First-principles data

With LAK on r2SCAN geometries, we obtain for an O atom (bonded to 1 In, 1 Ga and 2 Zn; 2.80 Å from the defect) at interstitial H (charge +1; as a hydroxyl; nearest metals Ga at 2.4 Å, Ga at 2.5 Å, Zn at 2.6 Å, Zn at 2.7 Å and Ga at 2.9 Å) in In-Ga-Zn oxide (amorphous, 1:3:6 metal atomic ratio) (remark: such values missed their lab check; a learned potential made the glass) a quadrupole coupling C_Q of ¹⁷O of -2.07 MHz.
With LAK on r2SCAN geometries, we obtain for an O atom (bonded to 1 Ga and 2 Zn at 1.82 to 1.97 Å) in amorphous Ga-Zn mixed oxide with a molar Ga-to-Zn ratio of 1:5 (quenched sample no. 7, free of defects) (remark: such values missed their lab check; a learned potential made the glass) a quadrupole coupling C_Q of ¹⁷O of 3.57 MHz.
With LAK on r2SCAN geometries, we obtain for an O atom (bonded to 2 In and 1 Ga; 3.99 Å from the defect) at an O vacancy (charge +2; the missing O was bonded to 2 In and 1 Ga; nearest metals Ga at 2.0 Å, In at 2.1 Å, In at 2.5 Å, In at 3.0 Å and In at 3.2 Å) in amorphous In-Ga mixed oxide with a molar In-to-Ga ratio of 1:2 (remark: such values missed their lab check; a learned potential made the glass) a quadrupole coupling C_Q of ¹⁷O of 4.55 MHz.
Calculations on an O atom (bonded to 2 In and 1 Ga; 3.42 Å from the defect) at an O vacancy (charge +2; the missing O was bonded to 3 In and 1 Ga; nearest metals In at 2.0 Å, In at 2.2 Å, Ga at 2.4 Å, In at 2.8 Å and Zn at 3.6 Å) in reduced-density amorphous InGaZnO4 (ρ = 4.75 g cm⁻³) with r²SCAN (remark: such values missed their lab check; a learned potential made the glass; includes a lasting rearrangement of the glass) yield a quadrupole coupling C_Q of ¹⁷O of 5.03 MHz and a field-gradient asymmetry η of 0.79.
Calculations on an O atom (bonded to 4 In at 2.06 to 2.34 Å) in amorphous In-Zn mixed oxide with a molar In-to-Zn ratio of 2:1 (quenched sample no. 7, free of defects) with LAK on r2SCAN geometries (remark: such values missed their lab check; a learned potential made the glass; the sign means little, as η is near 1) yield a quadrupole coupling C_Q of ¹⁷O of -2.02 MHz.
Calculations on an O atom (bonded to 3 Ga; 2.16 Å from the defect) at an O vacancy holding one H (charge +1; as H on metal; the missing O was bonded to 3 Ga; nearest metals Ga at 1.8 Å, Ga at 1.8 Å, Ga at 2.0 Å, Zn at 2.9 Å and Ga at 3.0 Å) in amorphous Ga-Zn mixed oxide with a molar Ga-to-Zn ratio of 5:1 with r²SCAN (remark: such values missed their lab check; a learned potential made the glass) yield a quadrupole coupling C_Q of ¹⁷O of 5.03 MHz and a field-gradient asymmetry η of 0.61.
Calculations on an O atom (bonded to 2 Ga and 1 Zn at 1.82 to 2.03 Å) (the lower in coupling of 2 such) in amorphous Ga-Zn oxide (Ga:Zn = 2:1) (defect-free, quenched sample 3) with r2SCAN with semicore states (remark: such values missed their lab check; a learned potential made the glass; the sign means little, as η is near 1) yield a quadrupole coupling C_Q of ¹⁷O of -5.16 MHz.
With LAK on r2SCAN geometries, we obtain for an O atom (bonded to 1 In, 1 Ga and 2 Zn; 2.84 Å from the defect) at interstitial H (charge -1; as H on metal; nearest metals Zn at 1.7 Å, Ga at 1.9 Å, Zn at 2.4 Å, Ga at 2.5 Å and In at 3.4 Å) in In-Ga-Zn oxide (amorphous, 1:2:1 metal atomic ratio) (remark: such values missed their lab check; a learned potential made the glass; usually not the lowest form at this charge) a quadrupole coupling C_Q of ¹⁷O of 3.36 MHz.